CoYO3 (space group R-3c) | PBE | arithmetic mean of the Voigt and Reuss shear moduli: 87.30 GPa | isotropic Young's modulus in the Voigt–Reuss–Hill (VRH) scheme: 228.4 GPa | C11: 329.8 GPa | C12: 176.1 GPa | C13: 131.3 GPa | C33: 268.9 GPa